Simulation summary

## α-arsenic telluride in #12, Ag_{i} defect
DD-RSH-CAM results
shortest Ag–As bond length, q = +1: 2.69 Å